Simulation summary

1. 4H-silicon carbide (space group P6_3mc), (Mg_Si + Ti_Si) complex, polytype 4H, defect charge -1, local symmetry C1: PBEsol at r2SCAN's lattice ⟨d(Mg–C)⟩ over 4 C neighbors of the defect Mg 2.090 angstrom